DFT results

- trigonal PtTaSe4 [P-3m1], neutral interstitial platinum (Pt_i), 24-atom simulation cell: optB88-vdW density of states within about 0.4 eV of the Fermi energy 0.414 states/eV per atom
- hexagonal RhRu9 [P-6m2]: DFT-PBEsol density of states within about 0.4 eV of the Fermi energy 0.846 states/eV per atom